First-principles data

Calculations on VCsCl₆ (F4̄3m, cubic) with BEEF-vdW (remark: doubtful) yield a hole mass (harmonic mean over directions) of 3.082 m_e. With r2SCAN+D3(BJ), we obtain for a nanosheet of ZnCaAsCl (R3̄m, rhombohedral) (2 layers) a hole mass (harmonic mean over directions) of 0.233 m_e. Calculations on MgK₂GeS₄ (C2, monoclinic) with r2SCAN+D3(BJ) (remark: doubtful) yield a hole mass (harmonic mean over directions) of 1.661 m_e. With r²SCAN, we obtain for PdBaO₃ (P6₃mc, hexagonal) (remark: doubtful) a hole mass (harmonic mean over directions) of 3.209 m_e. With PBEsol, we obtain for VNbO₅ (P2₁/m, monoclinic) a hole mass (harmonic mean over directions) of 2.114 m_e, a shear modulus (Hill average) of 47.28 GPa, a Young's modulus (Hill average) of 126.3 GPa, a Poisson's ratio (Hill average) of 0.335 and a longitudinal speed of sound in a polycrystal of 6.825 km/s. Calculations on ordered K₀.₅Na₀.₂₅Li₀.₂₅AgI₂ (P222, orthorhombic) with r2SCAN+rVV10 yield a hole mass (harmonic mean over directions) of 0.529 m_e. With TPSS, we obtain for RbAlS2 (C2/c) (remark: doubtful) a hole mass (harmonic mean over directions) of 2.330 m_e. Calculations on KBiSeTe (R3m) with r2SCAN+D4 (remark: doubtful) yield a hole mass (harmonic mean over directions) of 1.649 m_e. With LDA, we obtain for CdBr₂ (R3̄m, rhombohedral) a hole mass (harmonic mean over directions) of 1.121 m_e. With r²SCAN, we obtain for SrBi2O6 (P-31m) a hole mass (harmonic mean over directions) of 3.844 m_e. With r2SCAN+D3(BJ), we obtain for a nanosheet of γ-H₄NI (1 layer) a hole mass (harmonic mean over directions) of 6.264 m_e. Calculations on ordered Cs₀.₅K₀.₅Te₀.₅Se₀.₅ (P3m1, trigonal) with LDA yield a hole mass (harmonic mean over directions) of 1.353 m_e.